| compound | symmetry | method | result | experiment |
|---|---|---|---|---|
| potassium manganese uranium oxide K2MnU3O11 | R-3c, no. 167 | r2SCAN+U | number of electrons in occupied 5f states per U atom 2.4; uranium 5f band centre (filled states only, valence band top at zero) -2.40 eV; number of electrons in occupied 2p states per O atom 4.6; oxygen 2p band centre (filled states only, valence band top at zero) -2.77 eV | - |
| Bi2MnRuO8 | Cmmm | r2SCAN+U | worst-axis ρ0λ 87.7 ×10⁻¹⁶ Ω m² | - |
| titanium(IV) oxide | Pnma, no. 62 | r²SCAN | CBM effective mass 2.50 m0 | TiO2 (anatase, I41/amd): electron mass 1 m_e (smallest effective mass, slightly oxygen-deficient) |
| AlSb | P42/mnm | r2SCAN+rVV10 | effective mass of conduction electrons within the a–b plane 0.21 m0; effective electron mass in the c direction 0.36 m0 | AlSb (F-43m): electron mass 0.3 m_e (approximate), electron mass 0.3 m_e (optical) |
| intermetallic SrAg4Ga2 | P42/mnm, no. 136 | r²SCAN | average volume of strontium atoms by Bader partitioning 19.3 Å³; average volume of silver atoms by Bader partitioning 20.9 Å³; average volume of gallium atoms by Bader partitioning 18.9 Å³ | - |
| CdH2SeBr2 | Cmc21, no. 36 | r2SCAN+rVV10 | electron DOS mass mde 0.34 m0; NC (300 K) 5e+18 cm^-3; energy separation to the next conduction band 0.71 eV; valence-band hole effective mass 1.9 m0; hole DOS mass mdh 3.6 m0; 300 K effective density of valence-band states NV 1.7e+20 cm^-3 | - |
| La6NTe5 | C2/m, no. 12 | r2SCAN+rVV10 | number of electrons in occupied 5s states per Te atom 1.6; band center ε_5s − EF of occupied Te states -11.93 eV; number of electrons in occupied 5p states per Te atom 4.4; band center ε_5p − EF of occupied Te states -3.66 eV | - |
| intermetallic Nb5MoRu2 | I4/mmm, no. 139 | r²SCAN | worst-axis ρ0λ 11.6 ×10⁻¹⁶ Ω m² | - |